Computed values

gas-phase reaction Ge(NMe2)3(OH) → Ge(NMe2)3 + OH | PBE0-D3(BJ) (remark: not checked against measurements) | BDE_298 409.1 kJ mol⁻¹ | ΔS of reaction at T = 298 K and p = 1 bar 151 J/(mol K)
layered hexagonal Al0.67Sc0.33N, held flat, with Hf substituted on 12.5% of cation sites and 4.17% of cation sites left vacant for charge compensation, stress-free, one quasi-random Al24Sc16Hf6N48 cell | HSE06 on r2SCAN+rVV10 geometries (remark: not checked against measurements) | valence band top measured from that of the wurtzite phase, using anion alignment 0.64 eV | CBM offset from the wurtzite phase with alignment at the anions -0.40 eV